Formula, Space group, Case, Method, Result
CaGa4O7, C2/c, -3% uniaxial deformation along [001], HSE06@PBE, calculated minimum direct energy gap 4.062 eV
tetragonal TiH2, -, "+1% biaxial strain in (110), no Poisson relaxation", WC, DOS within ~0.2 eV of EF 0.404 states/eV per atom; mean Fermi velocity ⟨vF⟩ 2.303 10⁵ m/s